Computed values

low-density a-InGaZnO4 (ρ = 5.24 g/cm³), O atom (neighbours Ga at 1.95 Å (which has 5 O), In at 2.07 Å (5 O), In at 2.07 Å (6 O)), quenched sample no. 6, free of defects, convolved with a 1 eV broadening function, energies calibrated on the observed peak of ZnO by LAK with a full core hole on r2SCAN geometries (remark: such values missed their lab check; a learned potential made the glass) -> oxygen K-edge XAS onset (0.25 Mb cross-section threshold) 531.37 eV, centroid energy of the O K-edge absorption spectrum between 528 and 548 eV 538.41 eV, O K-edge XANES peak energy (peak 1 of 2) 533.3 eV, E_peak (O K-edge XAS, 2nd of 2 peaks) 540.2 eV